## CoSn2Zr6 (P-62m, no. 189), Zr_Sn (q = 0) center, 27-atom simulation cell
HSE06 hybrid DFT results
remark: doubtful: a missing or small moment may come from starting with too little spin, or none
D(E) averaged from about 0.4 eV below to about 0.4 eV above EF: 0.743 states/eV per atom

## CoO2Pt delafossite, Ca_Pt center, with 14.3% calcium
HSE06 hybrid DFT results
D(E) averaged from about 0.4 eV below to about 0.4 eV above EF: 0.080 states/eV per atom

## Pt4Ag5 (I4/mmm), neutral Pt-on-Ag antisite (next to 6 Ag and 6 Pt), 27-atom cell
r²SCAN+SOC results
D(E) averaged from about 0.4 eV below to about 0.4 eV above EF: 0.664 states/eV per atom

## C2Hf3N4Ti3 (P3m1, no. 156), Nb_Hf center (site 2 of 3), site fraction 1/12
HSE06 hybrid DFT results
D(E) averaged from about 0.4 eV below to about 0.4 eV above EF: 0.245 states/eV per atom

## P2ScZr (P4/mmm, no. 123)
r²SCAN+SOC results
D(E) averaged from about 0.4 eV below to about 0.4 eV above EF: 0.317 states/eV per atom

## HfNb2AlC2 (P63/mmc)
r2SCAN meta-GGA results
D(E) averaged from about 0.4 eV below to about 0.4 eV above EF: 0.289 states/eV per atom

## Mg3Pd4Zr (P4/mmm, no. 123), Pd_Mg (q = 0) center (8-fold site), 32-atom simulation cell
GGA-PBEsol results
D(E) averaged from about 0.4 eV below to about 0.4 eV above EF: 0.511 states/eV per atom

## Co3CuPt3 (R3m, no. 160), Fe_Co center (site 1 of 3), with 8.33% iron
GGA-PBEsol results
D(E) averaged from about 0.4 eV below to about 0.4 eV above EF: 1.045 states/eV per atom
electron spin polarization in an energy window around EF: -58.39 %
M_tot per cell: 25.66 Bohr magnetons
largest single-site spin moment (m_max): 2.926 Bohr magnetons

## InLaSc (P4/nmm, no. 129), Zn_In center, site fraction 1/8
r2SCAN meta-GGA results
D(E) averaged from about 0.4 eV below to about 0.4 eV above EF: 1.097 states/eV per atom

## HfPt7 (C2/m, no. 12), N_i (q = 0) center, 32-atom simulation cell
r2SCAN meta-GGA results
D(E) averaged from about 0.4 eV below to about 0.4 eV above EF: 0.816 states/eV per atom

## Zr2C (P-3m1)
vdW-DF-cx results
D(E) averaged from about 0.4 eV below to about 0.4 eV above EF: 0.842 states/eV per atom

## GeNb5 (Cmmm, no. 65)
DFT-LDA results
D(E) averaged from about 0.4 eV below to about 0.4 eV above EF: 0.874 states/eV per atom

## PdIn6 (P4/mmm), neutral In-on-Pd antisite, 28-atom cell
r²SCAN+D3(BJ)-ATM+SOC results
D(E) averaged from about 0.4 eV below to about 0.4 eV above EF: 0.430 states/eV per atom

## Pt6NbAl8 (P-31m), far pair
r2SCAN meta-GGA results
D(E) averaged from about 0.4 eV below to about 0.4 eV above EF: 0.299 states/eV per atom
pair interaction energy (negative = attractive): -0.063 eV

## hexagonal InNi3, Na_In center, site fraction 1/6
r2SCAN meta-GGA results
D(E) averaged from about 0.4 eV below to about 0.4 eV above EF: 0.831 states/eV per atom
largest single-site spin moment (m_max): 0.385 Bohr magnetons

## TaRh (Pmma)
r²SCAN+rVV10 results
D(E) averaged from about 0.4 eV below to about 0.4 eV above EF: 0.781 states/eV per atom